formula; symmetry; system; theory; remark; result
Fe2Pt2PdNi; Cm; -; DFT (LDA); -; volume per atom 12.8 Å³/atom
hcp cobalt; -; +1.6% (0001) biaxial strain; AM05; without LO-TO splitting; ω_max(Γ) 273 cm-1